Within rev-vdW-DF2, Si2H6 adsorbed on Ru/Si-terminated CsCl-type RuSi(110) precovered with 6.2 CO per nm² (in-plane cell area 0.97 nm²) (remark: an adsorbate has partly split; an adsorbed state may be short-lived; it may split as it lands) is found to have a nearest-neighbour Si_ads–Ru_surf distance of 2.45 Å, a shortest adsorbate-surface Si-Si bond length of 2.63 Å, a nearest-neighbour H_ads–Ru_surf distance of 1.70 Å, a longest intra-adsorbate Si-H bond length of 1.74 Å and a silicon–silicon bond length in the adsorbate of 2.68 Å. Interstitial W in MgAl2O4 spinel (space group Fd-3m) was studied in r²SCAN with HSE06 band edges (remark: a lower state may be missing; spin-orbit coupling matters here, and is left out; less sure for a partly filled d or f shell; an unsure finite-size correction; the host's gap may be too narrow), where its (+4/+3) CTL above the VBM equals 2.66 eV, its (+4/+3) CTL below the CBM equals 4.52 eV, its (+3/+2) CTL above the VBM equals 4.78 eV and its (+3/+2) CTL below the CBM equals 2.40 eV. Within HSE06, the Si vacancy (V_Si) near the SiO2/4H-SiC(11-20) interface (6.8 Å inside the 4H-SiC as measured from interface 1, site with 4 bonds to C) (remark: one site in one model; the defect moves or rebonds away from this site; this method missed its lab check) is found to have an A_iso(C-13) at the site of maximum spin density, q = +1 of 115.0 MHz. surface-bound AlH(CH2CHCH2) on aluminum-terminated Ni2Al3(10-11) was studied in rev-vdW-DF2 (remark: this method missed its lab check), where its E_form (ref. Al(s), CH4(g), H2(g)) equals 1.63 eV. The reaction As-Se + HF → As-F + H-Se of one molecule with one As-Se bond in non-crystalline As2Se3 (attack on the As of an AsSe3 unit at one 2.49 Å bond chosen for a low saddle point, leaving Se shared by 2 As with a bridging angle of 90°) was studied in transition-state theory on r²SCAN+rVV10 (remark: not checked against measurements; a learned potential made the glass; no tunnelling or back reaction), where its lg A at 900 °C (prefactor A in s⁻¹, incl. ZPVE contribution) equals 13.1. the breaking of the Al-N bond in a cluster model of AlN, Al(OH)F(H2O)-NHAl(OH)2(H2O), on reaction with HF in the aqueous phase (1 M etchant, 3 more waters treated explicitly, bond from the metal to the incoming group forms first) was studied in LC-ωPBE-D3(BJ)/SMD//B3LYP-D4 (remark: this method missed its lab check; includes the metal's uptake of water; the metal may hold too few waters; forms with a further bridge, which can be much lower, were left out), where its ΔG of the reactant complex vs. separated reactants (25 °C) equals -29.7 kJ/mol, its ΔG‡(TS1) vs. separated reactants (Al–F formation, 25 °C) equals 7.7 kJ/mol, its relative free energy of the pre-cleavage intermediate carrying a new non-aqua ligand on the metal (25 °C, sum of isolated reactants set to zero) equals -53.2 kJ/mol, its ΔG(isolated reactants → transition state 2) for cleavage of the Al–N bond at 25 °C equals 7.9 kJ/mol and its ΔG of the product complex vs. separated reactants (25 °C) equals -84.8 kJ/mol. SiH3OC(CH3)(CHC(CH3)(O))(ads) → acac(ads) + SiH3(ads) on NiSi(010) with Ni/Si termination (axes b < a < c) (acac: acetylacetonate) was studied in harmonic transition-state theory on RPBE//rev-vdW-DF2, where its log10 of the fraction of gas-phase collisions with the surface that lead to reaction at 300 °C equals -2.6. the gas-phase ion-pair formation e⁻ + CrCp(CO)2(NO) → CrCp(CO)2⁺ + NO⁻ + e⁻ was studied in B2GP-PLYP-D3(BJ)//ωB97X-D3(BJ) (remark: not checked against measurements; the double hybrid and the other functionals disagree), where its thermochemical threshold at 0 K equals 10.79 eV. Within r2SCAN, F on O's site next to Na on Zn's site in wurtzite ZnO (space group P63mc) (charge 0, Cs symmetry, local vibrational mode: the highest of 2, shared by the defect's F and Na, in a phonon gap) (remark: its lab check passed, but had no case like this) is found to have a harmonic wavenumber of 323 cm^-1. Ge on Ga's site next to Zn on Ga's site in beta-Ga2O3 (space group C2/m) (in its lowest form at each charge) was studied in HSE06 (remark: not checked against measurements), where its (+1/0) CTL above the VBM equals 0.72 eV, its ∂(ε(+1/0) − E_VBM)/∂P equals -10 meV/GPa and its pressure coefficient of E_C − ε(+1/0) equals 56 meV/GPa. A Zn atom (bonded to 4 O; 3.79 Å from the defect) at interstitial H (charge +1; as a hydroxyl; nearest metals Zn at 2.3 Å, Zn at 2.4 Å, In at 2.5 Å, In at 2.7 Å and Zn at 2.9 Å) in In-Zn-O in the amorphous phase (In:Zn at. ratio 1:5) was studied in HSE06 on r²SCAN geometries (remark: such values missed their lab check; a learned potential made the glass), where its ⁶⁷Zn C_Q equals 33.6 MHz. MoO2* dissociation to MoO* + O* on C/Mo(110) with 7.1 C atoms/nm² (in-plane cell area 1.12 nm²) was studied in harmonic transition-state theory on RPBE//rev-vdW-DF2 (remark: the surface itself rearranges; the layer rearranges into a higher form than its reference, and a lower one may exist; the layer rearranges into a lower form than its reference; the layer has a lower arrangement that the search missed; the search may have missed a lower arrangement of the layer; may include a further rebuilding of the surface), where its log10 of the reverse rate coefficient in s⁻¹ per surface site at 300 °C, for unit coverages of the reacting species equals -2.3.